Simulation summary

DFT-r2SCAN run on ScZrPd14 in P4/mmm finished: absolute value of eQV_zz/h at the zirconium nucleus = 5.84 MHz, frequency of the uppermost Zr NQR line = 1.75 MHz
DFT-r2SCAN run on ScZn2In in Ama2 finished: n(Sc 3d) per atom summed over filled states = 2.2, scandium 3d band centre (filled states only, Fermi level at zero) = -1.75 eV, n(Zn 3d) per atom summed over filled states = 10, zinc 3d band centre (filled states only, Fermi level at zero) = -7.62 eV, n(In 5s) per atom summed over filled states = 1.3, indium 5s band centre (filled states only, Fermi level at zero) = -6.32 eV
r2SCAN+U run on Mg4Mn5Te3O18 in C2/c finished: average volume per atom = 11.9 Å3/atom
r2SCAN+U run on SrAg2MnV2O8 in C2/c finished: n(O 2p) per atom summed over filled states = 4.9, mean energy of the filled oxygen 2p states measured from the valence band edge = -3.76 eV
DFT-r2SCAN run on EuCuOTe in P4/nmm finished: nearest-neighbour bond length d(Eu–O) = 2.31 Å, nearest-neighbour bond length d(Cu–Te) = 2.62 Å
r2SCAN+rVV10 run on Y2SnCl8 in C2/m finished: calculated lowest direct bandgap = 3.00 eV, calculated band gap with SOC = 2.78 eV
r2SCAN+rVV10 run on In3SbTe6 in P21/m finished: m*h,b = 0.32 m₀, hole effective mass at 14° from the a* axis = 0.46 m₀, hole effective mass at 14 degrees from the crystallographic c direction = 1.6 m₀
DFT-r2SCAN run on Sc3Al in P63/mmc finished: average volume per atom = 21.8 Å3/atom